PBEsol predicts that Zr solute substituting for Rh at the 60° dislocation with Burgers vector 1/2⟨110⟩ in Rh (Fm3̄m) (1/2⟨110⟩(111) slip system, dislocation line along ⟨110⟩, one defect every 8.0 Å along the dislocation) has a nearest-neighbor distance of Zr at the dislocation core of 2.63 angstrom, a Löwdin charge on Zr at the dislocation core of 0.19 e, a distance of the lowest-energy site from the dislocation core centre of 3.0 angstrom and a percentage excess in Voronoi volume at its preferred site in the pristine core of 7.3 %.